| Formula | Space group | Case | Theory | Result |
|---|---|---|---|---|
| CaMgAg<sub>2</sub>Au<sub>3</sub> | C2, no. 5 | - | BEEF-vdW | electronic DOS in a window of about ±0.4 eV centered on the Fermi energy 0.322 states/eV per atom; enthalpy of mixing ΔH<sub>mix</sub> from the I-4m2 end members CaMgAg<sub>5</sub> and CaMgAu<sub>5</sub> -44.13 meV/atom |
| Be<sub>2</sub>SnPbSb<sub>4</sub> | I-4, no. 82 | - | WC | electronic DOS in a window of about ±0.4 eV centered on the Fermi energy 0.132 states/eV per atom |
| CaY2Au3 | P4/mmm | - | r2SCAN+rVV10 | electronic DOS in a window of about ±0.4 eV centered on the Fermi energy 0.550 states/eV per atom |
| L10 AuCu | P4/mmm | Zn substituting for Cu, 1 in 16 | r²SCAN | electronic DOS in a window of about ±0.4 eV centered on the Fermi energy 0.276 states/eV per atom |
| TaSnS4 | P21/m | Sb substituting for Ta, 1 in 4 | r²SCAN | electronic DOS in a window of about ±0.4 eV centered on the Fermi energy 0.242 states/eV per atom |
| La<sub>3</sub>AlO | Pm-3m, no. 221 | - | GGA-PBEsol | electronic DOS in a window of about ±0.4 eV centered on the Fermi energy 0.682 states/eV per atom |
| WRuCu2Al6 | C2 | - | GGA-PBEsol | electronic DOS in a window of about ±0.4 eV centered on the Fermi energy 0.469 states/eV per atom |
| LaTiPO | P4/nmm | Se substituting for P, 1 in 8 | r²SCAN | electronic DOS in a window of about ±0.4 eV centered on the Fermi energy 0.459 states/eV per atom |